First-principles data

With r2SCAN+rVV10, we obtain for a GaN(10-10) slab with 2.0 HCl per nm² adsorbed on its originally bare surface (in-plane supercell area: 0.99 nm2) (remark: from a provisional projection) a mean H-N ICOHP (added H bonded to 1 N) of -8.63 eV and a mean H-N bond order ICOBI (added H bonded to 1 N) of 0.83.
Calculations on HF/β-Si₃N₄(0001) (adsorbed amount 5.3 nm⁻², surface groups before adsorption: 6.0 F/nm² and 6.0 NH/nm²) (in-plane supercell area: 1.50 nm2) with r2SCAN+rVV10 (remark: a rebuilt layer, which a real surface needn't reach; from a provisional projection) yield a mean H-N ICOHP (added H bonded to 1 N) of -8.59 eV and a mean H-N bond order ICOBI (added H bonded to 1 N) of 0.80.
Calculations on AlN(10-10), with one NH2 on each top Al and one H on each top N, after adsorbing 1.1 HF per nm² (in-plane supercell area: 0.93 nm2) with r2SCAN+rVV10 (remark: from a provisional projection) yield a mean H-N ICOHP (added H bonded to 1 N) of -8.79 eV and a mean H-N bond order ICOBI (added H bonded to 1 N) of 0.90.
Calculations on aminated monoclinic HfO₂(001) (3.8 bridging NH₂/nm², 3.8 bridging OH/nm²) after adsorption of 5.7 HF/nm² (in-plane supercell area: 1.05 nm2) with r2SCAN+rVV10 (remark: a rebuilt layer, which a real surface needn't reach; from a provisional projection; the starting surface has a lower form) yield a mean H-N ICOHP (added H bonded to 1 N) of -8.83 eV and a mean H-N bond order ICOBI (added H bonded to 1 N) of 0.87.
Calculations on H-covered TiN(100) at a coverage of 8.4 H atoms/nm², starting from the clean surface (in-plane supercell area: 0.71 nm2) with r2SCAN+rVV10 (remark: a rebuilt layer, which a real surface needn't reach; from a provisional projection) yield a mean H-N ICOHP (added H bonded to 1 N) of -8.83 eV and a mean H-N bond order ICOBI (added H bonded to 1 N) of 0.83.